DFT results

- La2TaNbN4O2 (space group Pm): MACE-MPA-0 (machine-learned potential) formation energy from the elements -2.01 eV atom⁻¹
- VTe2 (space group P-6m2), spins ferromagnetic: HSE06 (remark: doubtful: it includes the strain energy of another functional's geometry) formation energy from the elements -0.47 eV atom⁻¹
- SnGeO2 (space group Pc), -0.5% biaxial strain in the (010) plane: DD-RSH-CAM computed min. direct gap 3.238 eV, median of the optical transition energies 5.968 eV
- Ti3W2 (space group R-3m): r2SCAN formation energy from the elements 0.00 eV atom⁻¹
- Ca3HfSnO7 (space group I4mm): r2SCAN directionally averaged hole effective mass (harmonic mean) 1.302 m_e
- WC2 (space group R-3m): optB86b-vdW V/N 8.6 Å³ per atom
- Hf2Ni3CuGa2 (space group P3m1): PET-OMat-S (machine-learned potential) V/N 14.6 Å³ per atom
- VFe3 (space group Pm-3n): PBEsol+DMFT maximum long-time d-shell magnetic moment in the paramagnetic phase 1.383 μB, largest instantaneous d-shell magnetic moment 2.186 μB, quasiparticle mass renormalisation 3.172
- Cr5W2 (space group I4/mmm): PBEsol density of electronic states g(E) within roughly 0.2 eV on either side of the Fermi level 0.726 states/eV per atom
- PtSnSe3 (space group P-1), C2/m order: HSE06 computed bandgap 1.58 eV
- Nb2MoSe4Te2 (space group P3m1): MS2 density of electronic states g(E) within roughly 0.2 eV on either side of the Fermi level 0.789 states/eV per atom
- Cs2LiRhF6 (space group P-3m1): MS-B86bl formation energy from the elements -2.32 eV atom⁻¹